cubic InP (F-43m), interstitial H atom, charge state +1, free-carrier scattering neglected by PBEsol (partly with r²SCAN force constants) + T-matrix and Boltzmann transport (remark: the same calculation in r2SCAN missed its lab check on dopants that give free carriers; the defect's scattering is probably a little low; rough, as an atom is too loosely held to be harmonic) → defect concentration for a 10% reduction in lattice thermal conductivity at 300 K 1.3e+18 per cm³, defect concentration for a 50% reduction in lattice thermal conductivity at 300 K 3e+19 per cm³
amorphous form of InGaZnO4, O atom (bonded to 2 Ga and 1 Zn; 2.87 Å from the defect) at an O vacancy holding one H (charge -1; as H on metal; the missing O was bonded to 1 In, 1 Ga and 2 Zn; nearest metals Ga at 2.0 Å, In at 2.1 Å, Zn at 2.3 Å, Zn at 2.4 Å and In at 3.6 Å) by LAK on r²SCAN geometries (remark: such values missed their lab check; a learned potential made the glass; it may ionize in a larger cell; metals trap two of the electrons, and in HSE06 such forms are almost never as stable as charge +1; the sign means little, as η is near 1) → nuclear quadrupole coupling constant C_Q of ¹⁷O -3.70 MHz